At the r²SCAN+rVV10 level, a full inhibitor layer of butanal (bound by butanal + H* → C4H9O*) on β-phase Si₃N₄(0001) covered by 6.0 OH and 6.0 NH per nm² (surface cell area 1.50 nm², 6.0 molecules nm⁻²) (remark: one edge is a state of the slab's back; the slab has a lower form; this layer may not form) shows a highest occupied state of the slab referenced to the vacuum level of -5.23 eV and a slab CBM vs. vacuum of -0.57 eV. According to r²SCAN+rVV10, the etch step (*O)Si(OH)3 + H2O(g) → *OH + Si(OH)4(g) (H2O breaking the last Si-O back bond; once the site has reacted with 2 H2O) on α-cristobalite SiO₂(101) slab terminated by 4.9 single Si–OH groups per nm² of surface (simulation cell of 1.63 nm²) has a position of the slab's highest occupied electronic level after the step and loss of any gaseous product (vacuum level set to zero) of -7.86 eV, a bottom of the slab's unoccupied states relative to vacuum at the end of the step, with any evolved gas removed of -1.39 eV and a post-reaction outward dipole of the simulation cell minus that of the pre-reaction surface (any gas-phase product excluded) of 0.28 e Å. According to r²SCAN+rVV10, the etch step (*Si)2(*SiCl)SiCl + HCl(g) → (*Si)2SiCl2 + *SiHCl (HCl breaking the Si-Si dimer bond; biaxially strained by -2%) on chlorine-passivated Si(100)-2×1 surface with one chlorine atom on each dimer atom (simulation cell of 1.14 nm²) (remark: its k-points omit Γ, so the gap may be too wide) has an E_HOMO − E_vac of the slab before reaction of -6.03 eV and a slab conduction band minimum (CBM) including surface states, relative to vacuum, before reaction of -4.59 eV. At the HSE06//r²SCAN+rVV10 level, 3.8 HF/nm² adsorbed on hydroxylated monoclinic HfO₂(001) with an initial bridging-OH coverage of 7.6 nm⁻² (surface area of 1.05 nm² per cell) shows an E_VBM − E_vac of the slab of -8.06 eV and a LUMO level of the slab relative to vacuum of -2.20 eV.